Within r²SCAN, aluminum in an interstitial position in EuMgPd (Pnma) (remark: with one Pd atom pushed out of its site) is found to have a voltage for inserting one aluminum atom of -0.43 V and a change in cell volume induced by one extra aluminum atom of 31.1 Å^3. Aluminum in an interstitial position in MoN2 (P-6m2) was studied in r²SCAN (remark: may include the filling of a band), where its voltage for inserting one aluminum atom equals -1.25 V. Within r²SCAN, interstitial Al in YGe64 (P-43m) (remark: with one Ge atom pushed out of its site) is found to have a voltage for inserting one aluminum atom of -0.51 V and a change in cell volume induced by one extra aluminum atom of 18.6 Å^3. Within r2SCAN+rVV10, interstitial Al in Hg4BeSe5 (I-4) (remark: with one Hg atom pushed out of its site, may include the filling of a band) is found to have a voltage for inserting one aluminum atom of -0.18 V.